Relaxed structures from a DFT study of CH3OH adsorbed on Si-terminated HfSi(210) (axes b < c < a)

They can include metastable forms and reference structures, such as a clean host or a free molecule. Learned potentials proposed many of the starting structures, and made any amorphous part.

A slab (CH4Hf24OSi24), relaxed in rev-vdW-DF2 with the first 20 atoms held:
54
Lattice="11.48 0 0 -4.7718 9.3161 0 0 0 22.5" pbc="T T F"
Si 0.788 1.233 6
Si 4.815 4.577 6
Si -1.598 5.891 6
Si 2.429 9.235 6
Hf 9.566 1.217 6.156
Hf 3.223 2.393 6.156
Hf 7.18 5.875 6.156
Hf 0.837 7.051 6.156
Hf 6.514 2.595 6.669
Hf 0.172 3.771 6.669
Hf 4.129 7.253 6.669
Hf -2.214 8.428 6.669
Si 4.923 0.411 6.825
Si 8.95 3.754 6.825
Si 2.537 5.069 6.825
Si 6.564 8.412 6.825
Si 2.329 3.303 8.543
Si 7.395 4.618 8.543
Si -0.057 7.961 8.543
Si 5.009 9.276 8.543
Hf 0.738 1.109 8.771
Hf 4.686 4.613 8.754
Hf -1.645 5.766 8.754
Hf 2.3 9.272 8.751
Hf 4.027 1.338 9.244
Hf 1.64 5.996 9.24
Hf 9.181 2.491 9.253
Hf 6.796 7.143 9.254
Si 6.449 2.526 9.351
Si 0.078 3.761 9.38
Si 4.067 7.184 9.352
Si -2.304 8.416 9.351
Hf 2.242 3.333 11.186
Hf 7.366 4.521 11.179
Hf -0.14 7.994 11.177
Hf 4.991 9.181 11.186
Si -2.534 6.728 11.317
Si 2.573 7.981 11.342
Si -0.146 2.077 11.365
Si 4.948 3.32 11.358
Hf 1.592 0.085 11.627
Hf 6.728 1.235 11.614
Hf 4.366 5.901 11.617
Hf -0.79 4.754 11.753
Si 9.02 2.51 12.045
Si 1.636 5.859 12.049
Si 3.99 1.186 12.068
Si 6.662 7.196 12.073
O -1.102 4.814 13.998
H -1.891 4.249 14.14
H -1.99 6.605 14.64
H -0.196 6.519 14.674
C -1.123 5.97 14.874
H -1.151 5.632 15.918

A slab (CH4Hf24OSi24), relaxed in rev-vdW-DF2 with the first 20 atoms held:
54
Lattice="11.48 0 0 -4.7718 9.3161 0 0 0 22.5" pbc="T T F"
Si 0.788 1.233 6
Si 4.815 4.577 6
Si -1.598 5.891 6
Si 2.429 9.235 6
Hf 9.566 1.217 6.156
Hf 3.223 2.393 6.156
Hf 7.18 5.875 6.156
Hf 0.837 7.051 6.156
Hf 6.514 2.595 6.669
Hf 0.172 3.771 6.669
Hf 4.129 7.253 6.669
Hf -2.214 8.428 6.669
Si 4.923 0.411 6.825
Si 8.95 3.754 6.825
Si 2.537 5.069 6.825
Si 6.564 8.412 6.825
Si 2.329 3.303 8.543
Si 7.395 4.618 8.543
Si -0.057 7.961 8.543
Si 5.009 9.276 8.543
Hf 4.687 4.617 8.745
Hf 0.738 1.11 8.763
Hf -1.647 5.766 8.76
Hf 2.301 9.271 8.762
Hf 4.029 1.342 9.243
Hf 1.649 5.995 9.245
Hf 9.177 2.484 9.253
Si 0.076 3.757 9.347
Hf 6.788 7.141 9.251
Si -2.309 8.418 9.349
Si 6.453 2.53 9.355
Si 4.066 7.185 9.386
Hf 2.229 3.336 11.173
Hf 7.374 4.534 11.182
Hf -0.148 8.003 11.18
Hf 4.982 9.192 11.19
Si 4.944 3.325 11.311
Si -2.529 6.741 11.346
Si -0.152 2.076 11.361
Si 2.566 7.98 11.361
Hf 1.596 0.096 11.623
Hf 6.74 1.245 11.621
Hf -0.807 4.741 11.62
Hf 4.365 5.899 11.75
Si 1.568 5.853 12.046
Si 3.993 1.204 12.067
Si 9.032 2.546 12.072
Si 6.676 7.221 12.052
O 4.233 5.596 13.993
H 3.318 5.274 14.135
H 5.196 3.843 14.633
H 6.148 5.366 14.674
C 5.168 4.917 14.87
H 4.871 5.084 15.914

A slab (CH4Hf24OSi24), relaxed in rev-vdW-DF2 with the first 20 atoms held:
54
Lattice="11.48 0 0 -4.7718 9.3161 0 0 0 22.5" pbc="T T F"
Si 0.788 1.233 6
Si 4.815 4.577 6
Si -1.598 5.891 6
Si 2.429 9.235 6
Hf 9.566 1.217 6.156
Hf 3.223 2.393 6.156
Hf 7.18 5.875 6.156
Hf 0.837 7.051 6.156
Hf 6.514 2.595 6.669
Hf 0.172 3.771 6.669
Hf 4.129 7.253 6.669
Hf -2.214 8.428 6.669
Si 4.923 0.411 6.825
Si 8.95 3.754 6.825
Si 2.537 5.069 6.825
Si 6.564 8.412 6.825
Si 2.329 3.303 8.543
Si 7.395 4.618 8.543
Si -0.057 7.961 8.543
Si 5.009 9.276 8.543
Hf 4.686 4.617 8.746
Hf 0.738 1.11 8.763
Hf -1.647 5.767 8.759
Hf 2.301 9.272 8.761
Hf 4.03 1.343 9.243
Hf 1.647 5.997 9.24
Hf 9.177 2.485 9.254
Si 0.076 3.758 9.347
Hf 6.786 7.14 9.254
Si -2.31 8.418 9.349
Si 6.453 2.531 9.355
Si 4.065 7.185 9.385
Hf 2.233 3.341 11.174
Hf 7.378 4.534 11.182
Hf -0.147 8 11.179
Hf 4.98 9.194 11.191
Si 4.944 3.328 11.316
Si -2.526 6.741 11.346
Si -0.15 2.078 11.36
Si 2.564 7.981 11.359
Hf 1.6 0.098 11.623
Hf 6.742 1.247 11.621
Hf -0.801 4.744 11.619
Hf 4.351 5.896 11.754
Si 1.576 5.855 12.045
Si 3.996 1.201 12.064
Si 9.034 2.549 12.073
Si 6.678 7.228 12.051
O 4.518 5.695 14.01
H 5.46 5.888 14.198
H 4.535 3.699 14.665
H 2.953 4.545 14.654
C 4.02 4.646 14.88
H 4.162 4.948 15.927

A slab (CH4Hf24OSi24), relaxed in rev-vdW-DF2 with the first 20 atoms held:
54
Lattice="11.48 0 0 -4.7718 9.3161 0 0 0 22.5" pbc="T T F"
Si 0.788 1.233 6
Si 4.815 4.577 6
Si -1.598 5.891 6
Si 2.429 9.235 6
Hf 9.566 1.217 6.156
Hf 3.223 2.393 6.156
Hf 7.18 5.875 6.156
Hf 0.837 7.051 6.156
Hf 6.514 2.595 6.669
Hf 0.172 3.771 6.669
Hf 4.129 7.253 6.669
Hf -2.214 8.428 6.669
Si 4.923 0.411 6.825
Si 8.95 3.754 6.825
Si 2.537 5.069 6.825
Si 6.564 8.412 6.825
Si 2.329 3.303 8.543
Si 7.395 4.618 8.543
Si -0.057 7.961 8.543
Si 5.009 9.276 8.543
Hf 2.301 9.274 8.744
Hf 0.738 1.108 8.759
Hf 4.687 4.613 8.763
Hf -1.648 5.768 8.762
Hf 4.034 1.337 9.243
Hf 9.175 2.482 9.247
Hf 1.643 6.001 9.242
Si 0.076 3.76 9.347
Hf 6.791 7.142 9.253
Si -2.311 8.416 9.347
Si 6.452 2.526 9.385
Si 4.066 7.189 9.356
Hf 2.237 3.347 11.179
Hf 7.367 4.536 11.187
Hf -0.154 7.998 11.177
Hf 4.989 9.194 11.187
Si -0.142 2.084 11.345
Si 2.56 7.987 11.326
Si 4.95 3.325 11.36
Si -2.537 6.736 11.359
Hf 1.574 0.082 11.618
Hf -0.789 4.755 11.62
Hf 4.353 5.905 11.622
Hf 6.753 1.248 11.747
Si 3.945 1.197 12.035
Si 9.063 2.565 12.044
Si 1.606 5.862 12.062
Si 6.647 7.203 12.072
O 6.539 1.122 14.009
H 5.576 0.953 14.114
H 8.097 2.119 14.885
C 7.018 2.014 15.046
H 6.535 2.998 14.958
H 6.818 1.565 16.028

A slab (CH4Hf24OSi24), relaxed in rev-vdW-DF2 with the first 20 atoms held:
54
Lattice="11.48 0 0 -4.7718 9.3161 0 0 0 22.5" pbc="T T F"
Si 0.788 1.233 6
Si 4.815 4.577 6
Si -1.598 5.891 6
Si 2.429 9.235 6
Hf 9.566 1.217 6.156
Hf 3.223 2.393 6.156
Hf 7.18 5.875 6.156
Hf 0.837 7.051 6.156
Hf 6.514 2.595 6.669
Hf 0.172 3.771 6.669
Hf 4.129 7.253 6.669
Hf -2.214 8.428 6.669
Si 4.923 0.411 6.825
Si 8.95 3.754 6.825
Si 2.537 5.069 6.825
Si 6.564 8.412 6.825
Si 2.329 3.303 8.543
Si 7.395 4.618 8.543
Si -0.057 7.961 8.543
Si 5.009 9.276 8.543
Hf 2.3 9.275 8.745
Hf 0.739 1.109 8.759
Hf 4.686 4.615 8.762
Hf -1.648 5.769 8.762
Hf 4.032 1.339 9.238
Hf 1.644 6.001 9.241
Hf 9.171 2.481 9.252
Si 0.075 3.76 9.348
Hf 6.791 7.143 9.254
Si -2.309 8.416 9.348
Si 6.449 2.527 9.388
Si 4.066 7.191 9.356
Hf 2.239 3.344 11.178
Hf 7.364 4.54 11.187
Hf -0.153 7.997 11.177
Hf 4.987 9.194 11.187
Si -0.139 2.084 11.343
Si 2.558 7.986 11.329
Si 4.949 3.326 11.362
Si -2.537 6.737 11.359
Hf 1.582 0.086 11.618
Hf -0.787 4.758 11.622
Hf 4.355 5.907 11.622
Hf 6.732 1.239 11.748
Si 3.959 1.195 12.037
Si 9.067 2.572 12.04
Si 1.609 5.861 12.062
Si 6.647 7.207 12.072
O 6.877 1.234 14.025
H 7.813 1.506 14.155
H 5.011 1.54 14.807
H 6.057 2.998 14.823
C 6.026 1.91 14.985
H 6.356 1.656 16.001
